Calculated properties

1. amorphous gallium-zinc oxide (1:2 Ga:Zn), O atom (bonded to 1 Ga and 2 Zn; 2.99 Å from the defect) at an O vacancy with one H 3.9 Å away (charge -1; as H on metal; the missing O was bonded to 1 Ga and 3 Zn; the metals nearest to the vacant site are Zn at 1.5 Å, Zn at 1.6 Å, Zn at 1.8 Å, Zn at 2.0 Å and Zn at 3.3 Å): HSE06 on r²SCAN geometries (remark: such values missed their lab check; a learned potential made the glass; metals trap two of the electrons, and in HSE06 such forms are almost never as stable as charge +1; the sign means little, as η is near 1) quadrupole coupling C_Q of ¹⁷O -4.07 MHz
2. dimer-reconstructed Si₀.₅Ge₀.₅(100) bearing OH on Si and H on Ge in all dimers, in an alternating left-right pattern along the row, C atom (in C4F6; bonded to F and 2 C, and to Ge of the surface) of reacted hexafluorobutadiene (inserted into a surface Ge-Si bond), areal coverage of 0.82 per square nanometer: HSE06 ΔSCF on r²SCAN+rVV10 geometries (remark: its lab check passed, but had no case like this; one random arrangement of the alloy; other products may be lower) core-level C 1s binding energy (from the vacuum level of the adsorbate-free surface, calibrated to one measured line) 291.79 eV
3. Ru(0001), with a quarter layer of O in hcp hollows (2×2), Hf atom (in C13H17HfO; bonded to O and 10 C, and to O of the surface) of reacted Hf(MeCp)2Me(OMe) (split into C13H17HfO (on O) and CH3 (on Ru)), coverage 0.57 per nm²: r²SCAN on r²SCAN+rVV10 geometries (remark: other products may be lower) Bader charge of Hf (ground state) 2.31 e, Bader charge of Hf (with the core hole, counting its charge) 2.21 e, adsorbate's gain of Bader electrons with the core hole (which overstates the charge transfer) 0.62
4. amorphous 1:4:1 indium-gallium-zinc oxide, O atom (bonded to 1 In and 2 Ga; 3.45 Å from the defect) at interstitial H (charge +1; as a hydroxyl; nearest metals Ga at 2.4 Å, Ga at 2.4 Å, Ga at 2.7 Å, In at 3.1 Å and Ga at 3.1 Å): LAK on r²SCAN geometries (remark: such values missed their lab check; a learned potential made the glass) quadrupole coupling C_Q of ¹⁷O 5.01 MHz
5. single Nb adatom on α-cristobalite SiO2(101) with 4.9 single silanols per nm², unreacted with the surface: rev-vdW-DF2 (remark: the same calculation in r2SCAN+rVV10 missed its lab check; rests on an intact structure that is metastable against reacting with the surface; the program warned about an electronic state) binding energy against the free atom (positive if bound) 1.04 eV
6. pristine (111) facet of Rh, ordered monolayer of C6H6O (R-OH → RO* + ½ H2, R = phenyl), surface density 4.6 molecules per nm², 2 in each cell: rev-vdW-DF2 (remark: this kind of calculation missed its lab check; such changes were mostly too negative) change in work function on coating -1.44 eV
7. amorphous In-Zn oxide (In:Zn = 5:1), O atom (of a hydroxyl; neighbours Zn at 2.25 Å (which has 4 O), In at 2.25 Å (4 O), In at 2.40 Å (6 O); H at 0.973 Å; 0.97 Å from the defect) at interstitial H (charge -1; as a hydroxyl; nearest metals Zn at 2.5 Å, Zn at 2.7 Å, In at 2.8 Å, In at 2.8 Å and In at 2.9 Å): LAK ΔSCF on r²SCAN geometries (remark: a learned potential made the glass; it may ionize in a larger cell; metals trap two of the electrons, and in HSE06 such forms are almost never as stable as charge +1; without the cell's charged background, about 0.2 eV higher per unit of positive charge) core-level O 1s binding-energy shift (relative to its element's mean in the defect-free film) 1.48 eV
8. Ru at the symmetric Σ9 (114)[11̄0] tilt GB in Cu (fcc), substitutional at Cu site, 0.92 solute atoms/nm²: PBEsol + Landauer transport (remark: the same calculation in r2SCAN missed its lab check on pure metals' clean boundaries; a lower structure may exist; may not be converged) specific resistance added to the clean boundary's 0.131 fΩ m², specific resistance 0.248 fΩ m², mean electron reflection probability 22.0 %, Landauer conductance per area 0.8857 ×10¹⁵ S/m²
9. monoclinic HfO₂ (P2₁/c, #14), La_{Hf}-W_{Hf} associate, charge 0, spin 1/2, about C1 symmetry, nucleus: Hf with 7 O at 2.04 to 2.22 Å, 3.38 Å from the atom with the most spin: r²SCAN on HSE06 geometries net spin on the atom (in its Voronoi cell) 0.008 electrons
10. amorphous gallium-zinc oxide (1:5 Ga:Zn), O atom (neighbours Ga at 1.94 Å (which has 3 O), Zn at 1.99 Å (4 O), Zn at 2.04 Å (4 O), Zn at 2.05 Å (4 O); 3.47 Å from the defect) at an O vacancy holding one H (charge -1; as H on metal; the missing O was bonded to 1 Ga and 3 Zn; nearest metals Ga at 1.6 Å, Zn at 1.7 Å, Zn at 2.1 Å, Zn at 2.2 Å and Zn at 3.0 Å): DFT-r2SCAN (remark: such values missed their lab check; a learned potential made the glass; it may ionize in a larger cell; metals trap two of the electrons, and in HSE06 such forms are almost never as stable as charge +1) quadrupole coupling C_Q of ¹⁷O 1.79 MHz, field-gradient asymmetry η 0.17
11. 4H-SiC (P6₃mc, #186), Ta_{C} defect, 4H structure, Ta displaced from the quasi-cubic C site on relaxation, defect charge +2, 1 unpaired spin, no electron-phonon scattering, defect density 1e20 cm^-3, orientationally averaged: HSE06 (partly with r²SCAN force constants) + T-matrix and Boltzmann transport (remark: the same calculation in r2SCAN missed its lab check on dopants that give free carriers; the defect's scattering is probably a little low; leaves out scattering by the defect's spin or reorientation; from a small supercell, whose images affect the defect strongly) reduction of the lattice thermal conductivity at 300 K 79 %, added thermal resistivity at 300 K 8.1 m K/kW
12. aqueous-phase scission of the hafnium–oxygen bond in Hf(OH)₃-OHf(OH)₃ (a molecular model for HfO₂) by H₃PO₄, 2 extra explicit H2O, [etchant] = 1 M, incoming ligand coordinates to the metal first: ωB97M-V/SMD//B3LYP-D4 (remark: this method missed its lab check; includes the metal's uptake of water; the metal may hold too few waters; forms with a further bridge, which can be much lower, were left out) electronic energy of the third intermediate relative to the separated reactants (with the bond whole and a new group other than water on the metal) -210.3 kJ/mol, electronic energy of the fourth transition state relative to the separated reactants (Hf-O forms) -208.7 kJ/mol, electronic energy of the fourth intermediate relative to the separated reactants (with the bond whole and a new group other than water on the metal) -234.0 kJ/mol, electronic energy of the fifth transition state relative to the separated reactants (Hf-O breaks) -178.7 kJ/mol, electronic energy of the product complex relative to the separated reactants -180.7 kJ/mol
13. bixbyite In₂O₃, Mo_{In}-N_{O} associate, global-minimum configuration found for each charge state: DFT-HSE06 (remark: its two charges lie on unlike sites or axes; not checked against measurements) transition level above valence band (+2/+1) 2.25 eV, pressure coefficient of the transition level's height above the valence band (+2/+1) -14 meV/GPa, pressure coefficient of the transition level's depth below the conduction band (+2/+1) 51 meV/GPa
14. interstitial F in amorphous In-Ga-Zn-O with an In:Ga:Zn atomic ratio of 1:3:6: HISS (remark: a learned potential made the glass; not checked against measurements; a lower hop is often missed; one hop doesn't show how mobile it is) standard deviation over sites of the lowest single-hop barrier (charge -1, F moves to another place) 0.54 eV
15. SiH2(NEt2)2 adsorbed on amorphous Al2O3 with 7.2 F per nm², 0.45 intact molecules per nm²: r²SCAN+rVV10 (remark: one small patch, and a learned potential made the glass; the surface is metastable, as it has a lower form) deformation energy of the surface 1.01 eV, deformation energy of the adsorbate 0.52 eV, interaction energy of the deformed adsorbate and surface -3.41 eV, nonlocal dispersion term of the adsorption energy -0.54 eV
16. SiH₄* → SiH₃* + H* step on Co/Si-terminated CoSi(100) carrying 3.2 preadsorbed N,N'-dimethylacetamidinate (Me-amd) ligands per nm², 1.56 nm² cell, Me-amd: N,N'-dimethylacetamidinate: RPBE//rev-vdW-DF2 (remark: it may split as it lands; the layer has a lower arrangement that the search missed; the reactant is unbound in this method, so this means little) activation barrier from the adsorbed reactant 0.46 eV
17. beta-Ga₂O₃, F_{O}-Ge_{Ga} associate, charge 0, on the O site with 3 Ga at 1.84 to 1.94 Å and the Ga site with 4 O at 1.84 to 1.87 Å, atom: F with 2 Ga at 1.84 to 1.93 Å and 1 O at 2.38 Å, part of the defect: PBEsol ΔSCF on r²SCAN geometries (remark: such values missed their lab check, which had only other elements) core-level F 1s binding-energy shift (relative to F on O's site at charge +1) -1.16 eV
18. gaseous Ru(NH2)(hfac)(CO)2, name: amidodicarbonyl(hexafluoroacetylacetonato)ruthenium: binary-encounter-Bethe (BEB) theory on G0W0 levels//ωB97X-D3(BJ) (remark: not checked against measurements) total electron-impact ionization cross section at 10 eV 0.197 Å², total electron-impact ionization cross section at 12 eV 1.08 Å², total electron-impact ionization cross section at 15 eV 2.82 Å², total electron-impact ionization cross section at 20 eV 7.70 Å², total electron-impact ionization cross section at 30 eV 17.4 Å², total electron-impact ionization cross section at 50 eV 27.3 Å²
19. diamond cubic Si (Fd3̄m, #227), Au_{Si}-In_{Si} associate, global-minimum configuration found for each charge state: DFT-HSE06 relaxation volume (charge -1, Fermi level at the valence band top) 14.2 Å³, relaxation volume (charge -1, Fermi level at the conduction band bottom) 17.0 Å³, slope of the formation energy with tensile biaxial strain in the (001) plane (charge -1, Fermi level at the valence band top, minimum over orientations) -148 meV/%, slope of the formation energy with tensile biaxial strain in the (001) plane (charge -1, Fermi level at the valence band top, maximum over orientations) -89 meV/%, slope of the formation energy with tensile strain under uniaxial stress along [110] (charge -1, Fermi level at the valence band top, minimum over orientations) -151 meV/%, slope of the formation energy with tensile strain under uniaxial stress along [110] (charge -1, Fermi level at the valence band top, maximum over orientations) 13 meV/%
20. NaCl (Fm-3m), in tension along [111], other stresses relaxed: DFT-r2SCAN (remark: past the first instability in r2SCAN) transverse strain (perpendicular to the load and to [1-10], at 22.5% tensile strain) -3.4 %, transverse strain (perpendicular to the load and to [1-10], at 25% tensile strain) -3.5 %, transverse strain (perpendicular to the load and to [1-10], at 27.5% tensile strain) -3.4 %, transverse strain (perpendicular to the load and to [1-10], at 30% tensile strain) -3.3 %, transverse strain (perpendicular to the load and to [1-10], at 32.5% tensile strain) -3.1 %, transverse strain (perpendicular to the load and to [1-10], at 35% tensile strain) -2.9 %
21. amorphous Si3N4 with 4.3 NH2 and 4.3 NH per nm², band of the antisymmetric N-H stretch of NH2 bonded to Si (the higher in wavenumber of 2 such; one mode per cell) at the reacting site before the step N-H* + HfCl4 → N-HfCl3* + HCl, 1.2 nm² cell: DFT-PBEsol (remark: such values missed their lab check in r2SCAN+rVV10; one small patch, and a learned potential made the glass) harmonic wavenumber 3507 cm-1
22. Al₂O₃/4H-SiC(0001) stack, O vacancy (charge +2; 2.9 Å into the amorphous Al2O3 from the interface at the Si face (0001) of 4H-SiC; nearest its centre are Al at 2.2 Å, O at 2.3 Å and Al at 2.4 Å) in a stack: PBEsol on HSE06 geometries (remark: atoms' shifts narrowly missed their lab check; one small model of the interface; includes a wider rearrangement of the stack; atoms move off their sites) initial-state Al 2p binding-energy shift caused by the defect (one atom 2.2 Å from the defect's centre) 0.18 eV, initial-state O 1s binding-energy shift caused by the defect (one atom 2.3 Å from the defect's centre) -0.17 eV, initial-state Al 2p binding-energy shift caused by the defect (one atom 2.4 Å from the defect's centre) 0.10 eV, initial-state O 1s binding-energy shift caused by the defect (one atom 2.4 Å from the defect's centre) 0.72 eV, initial-state O 1s binding-energy shift caused by the defect (one atom 2.5 Å from the defect's centre) 0.49 eV, initial-state O 1s binding-energy shift caused by the defect (one atom 2.6 Å from the defect's centre) -0.53 eV
23. stibnite Sb₂S₃ (Pnma, #62), Nᵢ defect, atoms exchanged with reservoirs of the pure elements: rev-vdW-DF2 with HSE06 band edges (remark: a lower state may be missing; not checked against measurements) formation energy with Fermi level in mid gap 1.71 eV, most stable charge with Fermi level in mid gap -1 e
24. Zn and Mo co-doped wurtzite GaN (37.5% and 12.5% of cation sites, respectively), σ = 0, monodomain, single SQS configuration, Ga₂₄Zn₁₈Mo₆N₄₈: DFT-HSE06 (remark: the same calculation in r2SCAN+rVV10 missed its lab check; only r2SCAN+rVV10 found the lowest electronic state) piezoelectric constant d33 2.9 pm/V, piezoelectric constant d31 -1.2 pm/V, piezoelectric constant d15 -1.6 pm/V, piezoelectric constant d33,f of a clamped film (along c) 2.11 pm/V
25. an As dangling bond (backed by two Ga and one As) near the interface of Al2O3 on As-terminated GaAs(001), 1.6 Å into the GaAs from interface 2, the lower As-terminated (001) face of GaAs against Al2O3, total charge 0, reaction: As-H + H2O → As-OH + H2: r²SCAN + transition-state theory with a kT/h prefactor (remark: one path at one site in one model; a route with other bond changes is lower; an end point may not be fully relaxed; more than one step, with one saddle converged; a lower spin state wasn't relaxed; not checked against measurements) log10 of the zero-point-corrected reverse rate per second (at 125 °C) -11.8, log10 of the zero-point-corrected reverse rate per second (at 400 °C) -1.4
26. Al(CH3CH(CH2)CH3)2Cl adsorbed on Al/Cu-terminated θ-CuAl2(101): rev-vdW-DF2 (remark: this method missed its lab check) adsorption energy (negative if bound) -1.54 eV, formation energy (against Al(s), CH4(g), HCl(g) and H2(g)) 2.46 eV
27. single CuInP₂S₆-type layer of AgScP₂Se₆, P↑, relaxed from a polar initial configuration: DFT-PBEsol (remark: the same calculation in r2SCAN+rVV10 missed its lab check; it has no polar well) height of the mobile cation above the layer's middle 0.000 Å
28. hydroxylated wz-ZnO(0001) (5.6 μ-OH nm⁻²), C atom (in C4H12InN2; bonded to 3 H and N; C-N 1.44 Å; one of 2 alike) of the adsorbed product of the step O-H* + In(NMe2)3 → O-In(NMe2)2* + HNMe2, areal coverage of 0.92 per square nanometer: r²SCAN+rVV10 (remark: the slab has an unscreened polarization field; the product may have lower forms) shortest bond length C-H 1.09 Å, longest bond length C-H 1.11 Å, height above the adsorbate-free surface's top heavy atom 4.0 Å
29. amorphous gallium-zinc oxide (2:1 Ga:Zn), O atom (bonded to 2 Ga; 3.50 Å from the defect) at an O vacancy (charge 0; the missing O was bonded to 2 Ga and 1 Zn; nearest metals Ga at 1.2 Å, Ga at 1.5 Å, Zn at 2.7 Å, Ga at 3.5 Å and Zn at 3.6 Å): HSE06 on r²SCAN geometries (remark: such values missed their lab check; a learned potential made the glass; includes a lasting rearrangement of the glass) quadrupole coupling C_Q of ¹⁷O -5.29 MHz
30. h-BN monolayer (free-standing) with a four-atom hole from one N and its three neighbours, 6 rim atoms each holding one H, plus one B atom: r²SCAN+rVV10 (remark: r2SCAN+rVV10 missed the one such barrier measured; the atom falls into the opening, which then holds it; a hop in from further out wasn't calculated; leaving the opening costs more; changing places with one of the sheet's atoms may be far easier) barrier to pass through the sheet from where it lands 0.00 eV
31. N vacancy with added 2 F near the interface of pseudomorphic Al0.25Ga0.75N on GaN(0001), 1.0 Å into the Al0.25Ga0.75N from interface 1, the Ga face, (0001), of GaN against Al0.25Ga0.75N: HISS (remark: one site in one model; shallow levels aren't counted) stable charge across the gap of GaN 1 e
32. HfZrO₄ (Pc, #7), Si_{Hf}-W_{Hf} associate, polar orthorhombic phase, Hf and Zr in alternate (001) planes, charge -1, spin 3/2, about C1 symmetry, nucleus: O with 2 Zr at 2.00 to 2.14 Å and 1 W at 2.06 Å, 2.06 Å from the atom with the most spin: r²SCAN on HSE06 geometries (remark: in a test radical the isotropic part was over 25% off the all-electron value) isotropic ¹⁷O hyperfine coupling a -6.82 MHz, axial ¹⁷O hyperfine coupling b (A∥ = a + 2b) 1.74 MHz